Computed values

At the DFT-PBEsol level, ScFeC2 in P4/nmm shows a density of states within about 0.2 eV of the Fermi energy of 0.469 states/eV per atom, a spin polarization near the Fermi level of -37.38 % and a maximum site-projected spin moment of 0.816 Bohr magnetons.
At the WC level, TaW3(010) in Immm (6.7 Å film) (remark: doubtful) shows a density of states within about 0.2 eV of the Fermi energy of 0.929 states/eV per atom.